With DFT (r2SCAN), we obtain for Ti3IrO (space group Cmcm, No. 63) an a-axis lattice constant of 2.991 Å, a length of lattice vector b of 10.85 Å, a c-axis lattice parameter of 8.277 Å, a volumetric mass density of 8.703 g cm⁻³, a mean distance to the closest neighbouring atom of 2.208 Å and a minimum interatomic distance of 2.108 Å.
With hybrid DFT (HSE06), we obtain for nitrogen at the oxygen position (N_{O}) (site 12 of 13) in Ta3V3O13 (space group Cm, No. 8) (1 in every 26 substituted) an a-axis lattice constant of 12.61 Å, a length of lattice vector b of 3.848 Å, a c-axis lattice parameter of 10.22 Å, a ⟨dNN⟩ (dopant site, 3-fold coordination) of 1.993 Å and a relative change in volume per atom of -0.111 %.
Calculations on CaLaCuTe3 (space group Cmcm, No. 63) with DFT (r2SCAN) yield an a-axis lattice constant of 4.355 Å, a length of lattice vector b of 14.22 Å and a c-axis lattice parameter of 11.96 Å.
With DFT (r2SCAN), we obtain for Nb2PtGa3 (space group P63/mmc, No. 194) an a-axis lattice constant of 5.172 Å and a c-axis lattice parameter of 8.028 Å.
Calculations on Au substituting for Ge in Mn3Ge (space group Pm-3m) (1 in 8) with DFT-PBEsol yield an a-axis lattice constant of 3.596 Å, a ⟨dNN⟩ (dopant site, 12-fold coordination) of 2.570 Å and a relative change in volume per atom of 0.343 %.
With DFT (r2SCAN), we obtain for LaHfRh2 (space group P4/mmm) an a-axis lattice constant of 3.279 Å, a c-axis lattice parameter of 7.369 Å, a volumetric mass density of 10.96 g cm⁻³, a mean distance to the closest neighbouring atom of 2.867 Å and a minimum interatomic distance of 2.760 Å.
Calculations on rhodium at the vanadium position (Rh_{V}) in palmierite-type Ba3V2O8 (1 in every 4 substituted) with hybrid DFT (HSE06) yield an a-axis lattice constant of 5.829 Å, a c-axis lattice parameter of 21.27 Å, a ⟨dNN⟩ (dopant site, 4-fold coordination) of 1.815 Å and a relative change in volume per atom of 1.081 %.
Calculations on Rb5AuO2Te (space group P4/mmm) with DFT (r2SCAN) yield an a-axis lattice constant of 5.674 Å, a c-axis lattice parameter of 9.517 Å, a volumetric mass density of 4.249 g cm⁻³, a mean distance to the closest neighbouring atom of 2.662 Å and a mean separation ⟨d⟩ between gold and its 2 closest neighbors of 2.009 Å.
Calculations on Mn substituting for Mo (next to 3 C and 3 N) in Mo3RuC2N2 (space group P-3m1) (1 in 12) with DFT (r2SCAN) yield an a-axis lattice constant of 2.879 Å, a c-axis lattice parameter of 11.14 Å, a ⟨dNN⟩ (dopant site, 6-fold coordination) of 2.106 Å and a relative change in volume per atom of -1.179 %.
With DFT (r2SCAN), we obtain for zirconium at the hafnium position (Zr_{Hf}) (12-fold site) in Hf6VAs2 (space group P31m, No. 157) (1 in every 18 substituted) an a-axis lattice constant of 7.376 Å, a c-axis lattice parameter of 3.677 Å, a ⟨dNN⟩ (dopant site, 12-fold coordination) of 3.031 Å and a relative change in volume per atom of 0.210 %.
Calculations on Al substituting for Ni (site 5 of 6) in Co5Pt3Ni6 (space group P3m1) (4.17% Al) with DFT (r2SCAN) yield an a-axis lattice constant of 2.596 Å, a c-axis lattice parameter of 28.84 Å, a ⟨dNN⟩ (dopant site, 12-fold coordination) of 2.561 Å and a relative change in volume per atom of 0.415 %.
With DFT (r2SCAN), we obtain for Sc15Mo3N17F (space group P1, No. 1) an a-axis lattice constant of 7.035 Å, a length of lattice vector b of 7.059 Å and a c-axis lattice parameter of 8.905 Å.
With DFT-PBEsol, we obtain for Nb substituting for Fe in L12 Fe3Pt (space group Pm-3m) (1 in 24) an a-axis lattice constant of 3.683 Å, a ⟨dNN⟩ (dopant site, 12-fold coordination) of 2.660 Å and a relative change in volume per atom of 0.809 %.
Calculations on La3Rh18Ga2Si10 (space group C2) (far pair) with DFT (r2SCAN) yield an a-axis lattice constant of 10.40 Å, a length of lattice vector b of 12.18 Å, a c-axis lattice parameter of 8.018 Å and a shortest Ga–Ga distance of 4.293 Å.
Calculations on WAs4 (space group C2/c) with DFT (r2SCAN) yield an a-axis lattice constant of 5.762 Å, a length of lattice vector b of 11.84 Å, a c-axis lattice parameter of 6.201 Å, a volumetric mass density of 8.099 g cm⁻³, a mean distance to the closest neighbouring atom of 2.459 Å and a lattice parameter β (conventional cell) of 110.4 deg.
With hybrid DFT (HSE06), we obtain for nickel at the cobalt position (Ni_{Co}) in K2AuCoO4 (space group Pm, No. 6) (1 in every 4 substituted) an a-axis lattice constant of 5.705 Å, a length of lattice vector b of 4.444 Å, a c-axis lattice parameter of 11.85 Å, a ⟨dNN⟩ (dopant site, 4-fold coordination) of 1.815 Å and a relative change in volume per atom of -0.101 %.